{"compound": "FeU2S5", "space_group": "C2/c", "system": "at 600 K", "method": "DFT (r2SCAN)", "lattice thermal conductivity along the a axis [W/m·K]": 1.2, "b-axis lattice thermal conductivity [W/m·K]": 1.1, "c-axis phonon thermal conductivity kph [W/m·K]": 1.4}
{"compound": "copper iron vanadium oxide (CuFeV4O12)", "space_group": "C2", "method": "r2SCAN+U and HSE06", "remark": "signs depend on the cell's orientation", "e14 coefficient [C m⁻²]": 0.08, "e16 coefficient [C m⁻²]": -0.10, "e21 coefficient [C m⁻²]": 0.18, "e22 coefficient [C m⁻²]": -0.23, "e23 coefficient [C m⁻²]": -0.01, "e25 coefficient [C m⁻²]": 0.01}
{"compound": "molybdenum chromium silicide (MoCr2Si6)", "space_group": "C222", "method": "DFT (r2SCAN)", "remark": "signs depend on the cell's orientation", "e14 coefficient [C m⁻²]": -0.61, "e25 coefficient [C m⁻²]": 0.11, "e36 coefficient [C m⁻²]": -0.16}
{"compound": "magnesium scandium vanadium sulfide (MgScVS4)", "space_group": "Imma", "method": "r2SCAN and PBEsol+U", "ε_inf": 7.41, "lattice contribution to the permittivity ε_latt": 7.13, "RI": 2.72, "optical birefringence": 0.087, "normal-incidence reflectance below the band gap": 0.214, "optical polarizability [Å³ per formula unit]": 23.3}
{"compound": "BaO2 (barium dioxide)", "space_group": "C2/c", "system": "holes", "method": "r2SCAN with spin–orbit coupling", "900 K Seebeck coefficient when doped to 1e+18 carriers per cubic centimeter [μV K⁻¹]": 891, "900 K Seebeck coefficient when doped to 1e+19 carriers per cubic centimeter [μV K⁻¹]": 693, "900 K Seebeck coefficient when doped to 1e+20 carriers per cubic centimeter [μV K⁻¹]": 495, "900 K Seebeck coefficient when doped to 1e+21 carriers per cubic centimeter [μV K⁻¹]": 298}
{"compound": "lithium gallium tungsten oxide (LiGaW2O8)", "space_group": "P2/c", "system": "T = 300 K", "method": "DFT (r2SCAN)", "intragrain lattice thermal conductivity along a for a grain size of 100 nm [W/m·K]": 1.4, "grain-interior phonon thermal conductivity parallel to b at 100 nm grain size [W/m·K]": 2.3, "κL ∥ c (within one 100 nm grain) [W/m·K]": 4.5}
{"compound": "SbScTe3", "space_group": "Pnma", "method": "r2SCAN with spin–orbit coupling", "remark": "The undoped crystal's own electrons and holes change the coefficient by 10 μV/K or more up to 10¹⁸ per cm³ at 600 K and up to 10¹⁹ at 900 K, and the second set's often at heavier doping and lower temperature too. Those values hang on the gap, and on giving electrons and holes the same relaxation time. r2SCAN usually makes a gap too narrow. HSE06 gives these bands a gap of 0.95 eV", "Seebeck coefficient at zero doping and T = 600 K [μV K⁻¹]": -86, "Seebeck coefficient at zero doping and T = 900 K [μV K⁻¹]": -33}
{"compound": "CsClO3", "space_group": "R3m", "method": "DFT (r2SCAN)", "remark": "signs depend on the cell's orientation", "d22 coefficient for second-harmonic generation [pm/V]": 0.66, "d33 coefficient for second-harmonic generation [pm/V]": 0.65, "d31 coefficient for second-harmonic generation [pm/V]": -0.31}
{"compound": "NaCd4P3", "space_group": "R-3m", "system": "holes", "method": "HSE06 with spin–orbit coupling", "300 K Seebeck coefficient when doped to 1e+18 carriers per cubic centimeter [μV K⁻¹]": 467, "300 K Seebeck coefficient when doped to 1e+19 carriers per cubic centimeter [μV K⁻¹]": 280, "300 K Seebeck coefficient when doped to 1e+20 carriers per cubic centimeter [μV K⁻¹]": 123, "300 K Seebeck coefficient when doped to 1e+21 carriers per cubic centimeter [μV K⁻¹]": 36}
{"compound": "C2ClCoNa3O6", "space_group": "Fd-3", "method": "r2SCAN+U", "average frequency weighted by the Na partial VDOS [cm^-1]": 185, "average frequency weighted by the Co partial VDOS [cm^-1]": 199, "average frequency weighted by the C partial VDOS [cm^-1]": 1007, "average frequency weighted by the O partial VDOS [cm^-1]": 508, "average frequency weighted by the Cl partial VDOS [cm^-1]": 130}
{"compound": "YPS4 (yttrium thiophosphate)", "space_group": "P-1", "system": "T = 600 K", "method": "r2SCAN+rVV10", "lattice thermal conductivity [W/m·K]": 1.2, "lattice contribution to thermal conductivity in the isotopically pure limit [W/m·K]": 1.2, "κL at 100 nm grain size [W/m·K]": 0.99, "thermal diffusivity due to phonons [mm²/s]": 0.70, "CV [MJ/(m³ K)]": 1.68, "heat-capacity-weighted relative anharmonic linewidth (% of phonon frequency)": 4.0}
{"compound": "calcium aluminum arsenide (Ca3Al2As4)", "space_group": "C2/c", "system": "holes", "method": "r2SCAN with spin–orbit coupling", "900 K Seebeck coefficient when doped to 1e+18 carriers per cubic centimeter [μV K⁻¹]": 535, "900 K Seebeck coefficient when doped to 1e+19 carriers per cubic centimeter [μV K⁻¹]": 339, "900 K Seebeck coefficient when doped to 1e+20 carriers per cubic centimeter [μV K⁻¹]": 163, "900 K Seebeck coefficient when doped to 1e+21 carriers per cubic centimeter [μV K⁻¹]": 57}
{"compound": "LiB13C2", "space_group": "Imma", "system": "holes", "method": "HSE06 with spin–orbit coupling", "900 K Seebeck coefficient when doped to 1e+18 carriers per cubic centimeter [μV K⁻¹]": 718, "900 K Seebeck coefficient when doped to 1e+19 carriers per cubic centimeter [μV K⁻¹]": 521, "900 K Seebeck coefficient when doped to 1e+20 carriers per cubic centimeter [μV K⁻¹]": 329, "900 K Seebeck coefficient when doped to 1e+21 carriers per cubic centimeter [μV K⁻¹]": 175}
{"compound": "lanthanum indium sulfide (La3InS6)", "space_group": "P2_12_12", "method": "DFT (r2SCAN)", "root-mean-square displacement of sulfur atoms along a at 298 K [Å]": 0.096, "rms displacement u_rms of S along [010] at T = 298 K [Å]": 0.096, "u_rms,∥c(S, 298 K) [Å]": 0.096}
{"compound": "As3Ge2Si", "space_group": "C2/m", "method": "r2SCAN+rVV10", "one-dimensional rms displacement of Ge atoms at 298 K [Å]": 0.104, "one-dimensional rms displacement of Si atoms at 298 K [Å]": 0.102, "one-dimensional rms displacement of As atoms at 298 K [Å]": 0.106}
{"compound": "CaNb2O6 (calcium metaniobate)", "space_group": "C2/m", "method": "DFT (r2SCAN)", "phonon cutoff frequency [cm^-1]": 898, "highest LO phonon frequency at Γ [cm^-1]": 898, "phonon band centre [cm^-1]": 371, "Debye temperature from the first moment of the phonon density of states [K]": 712, "largest phonon DOS gap [cm^-1]": 0, "ZPVE [meV per atom]": 69.0}